First-principles data

Formula, Symmetry, System, Functional, Density of states within about 0.2 eV of the Fermi energy [states/eV per atom]
PdNiSi2 (001), P21, 13.9 Å thick layer, PBEsol, 0.399
GeGa2Te4, R3m, "two-dimensional (2D) nanosheet, 2-layer", rVV10, 0.302